Computed values

crystal	symmetry	functional	result
CaYCuSe2S	Cmcm	DFT (r2SCAN)	mean Bader effective charge Q_B of Ca 1.54 e; mean Bader effective charge Q_B of Y 1.95 e; mean Bader effective charge Q_B of Cu 0.32 e; mean Bader effective charge Q_B of Se -1.25 e; mean Bader effective charge Q_B of S -1.31 e
Zr3PdAl3Ge2	P-62m	DFT (r2SCAN)	interband imaginary permittivity ε″ at 0.5 eV 56; interband imaginary permittivity ε″ at 0.75 eV 37; interband imaginary permittivity ε″ at 1 eV 28; interband imaginary permittivity ε″ at 1.25 eV 29; interband imaginary permittivity ε″ at 1.5 eV 22; interband imaginary permittivity ε″ at 2 eV 25